Computed values

Crystal	Symmetry	Case	Functional	Remark	Result
ScHfPt$_4$Al$_2$	P$\bar{6}$m2, hexagonal	Zr replacing Hf, substituted fraction x = 1/4	r2SCAN meta-GGA	-	lattice parameter a 4.242 angstrom; lattice parameter c 8.714 angstrom; average of the 8 shortest interatomic distances from the doping site 2.854 angstrom; relative change in volume per atom 0.219 %
CrRu$_3$(001) surface	Pmmn, orthorhombic	film 13.8 angstroms in thickness	optB88-vdW	doubtful: it includes the strain energy of another functional's geometry	surface energy σ 2.81 J m⁻²
Sc$_9$Ni$_3$PtAu$_5$	Cm, monoclinic	distant pair	MS1	-	N(E) within ~0.4 eV of E$_F$ 0.644 states/eV per atom
Ta$_{12}$IrRh$_3$	Fm$\bar{3}$, cubic	-	OFR2	doubtful: it includes the strain energy of another functional's geometry	ΔE$_f$ -0.37 eV atom⁻¹
NbVO$_5$	Pnma, orthorhombic	Mn replacing Nb, substituted fraction x = 1/4	r2SCAN meta-GGA	-	lattice parameter a 11.73 angstrom; lattice constant b 5.484 angstrom; lattice parameter c 6.860 angstrom; average of the 6 shortest interatomic distances from the doping site 1.854 angstrom; relative change in volume per atom -4.425 %
Rh$_2$PdZn$_3$(110) surface	P4/mmm, tetragonal	film 8.4 angstroms in thickness	DFT-LDA	doubtful	N(E) within ~0.2 eV of E$_F$ 0.565 states/eV per atom
CsRu2As2	I4/mmm	(101) surface, 3.9 Å film	r2SCAN meta-GGA	doubtful	N(E) within ~0.2 eV of E$_F$ 0.892 states/eV per atom
CoNi$_3$Al$_3$(100) surface	Imm2, orthorhombic	film 5.3 angstroms in thickness	r2SCAN meta-GGA	-	work function φ 4.30 eV
Al$_5$N$_4$As	Cm, monoclinic	Sn replacing Al (next to 4 N), substituted fraction x = 1/15	r2SCAN meta-GGA	-	substitutional energy 4.56 eV
PbFe$_2$P$_4$O$_{14}$	P$\bar{1}$, triclinic	neutral antisite Pb on the Fe sublattice (site 2 of 2), 42-site supercell, all Δμ = 0 relative to the elemental phases	r2SCAN+rVV10	not the ground state	defect formation energy 3.06 eV
SrNiTeO6	P312	(11-20) surface, 7.5 Å film	HSE06 hybrid DFT	doubtful: the cells may be in different spin or electronic states, so their differences needn't come from the stated change	CBM depth below vacuum 5.37 eV
HfTa3C4	Cmmm	neutral Ta-on-Hf antisite, 32-atom cell	r2SCAN-L	-	N(E) within ~0.4 eV of E$_F$ 0.303 states/eV per atom
CoTi$_2$S$_4$(001) surface	C2/m, monoclinic	film 15.3 angstroms in thickness	SevenNet-l3i5 (machine-learned potential)	-	surface energy σ 1.33 J m⁻²
MAX-phase Ti$_2$GaC	-	Ge replacing C, substituted fraction x = 1/8	SevenNet-0 (machine-learned potential)	-	substitutional energy 3.46 eV
CaCd$_2$SbBr$_3$	P4/mmm, tetragonal	-	mBEEF	-	R at 589 nm 22.56 %; index of refraction n for 589 nm light 2.508; Im(ñ) at 589 nm 0.805; index of refraction n for 193 nm light 1.602; Im(ñ) at 193 nm 1.152
HfTiCu	P4/nmm, tetragonal	-	optB88-vdW	-	N(E) within ~0.2 eV of E$_F$ 0.623 states/eV per atom